DFT results

Calculations on FePdNi (space group Imm2, no. 44) with DFT (LDA) yield a D(E) averaged from about 0.2 eV below to about 0.2 eV above E_F of 0.750 states/eV per atom, an average v_F of 3.649 10⁵ m/s, a spin polarization near E_F of -56.47 % and a largest local magnetic moment (spin contribution) of 2.821 Bohr magnetons.
Calculations on RbSn3 (space group P63/mmc, no. 194) with DFT-PBEsol (remark: doubtful) yield a D(E) averaged from about 0.2 eV below to about 0.2 eV above E_F of 0.483 states/eV per atom.
Calculations on the (001) surface of rock-salt NbC (space group Fm-3m) (17.9 Å film) with DFT-r2SCAN yield a D(E) averaged from about 0.2 eV below to about 0.2 eV above E_F of 0.371 states/eV per atom.
With PBE+SOC, we obtain for a (0001) film of K (about 8 Å thick, with Rb for the outermost K) a D(E) averaged from about 0.2 eV below to about 0.2 eV above E_F of 0.774 states/eV per atom.